Crystal  Symmetry  System  measured  Theory  Work function [eV]
C49 TiSi2  Cmcm  (001) surface, 7.2 Å film  TiSi2 (Fddd): work function = 4 eV (approximate mid-value of reported values)  BLYP  3.88
Si9C (100) surface  Imm2, no. 44  5.5 Å film  -  PBEsol  4.38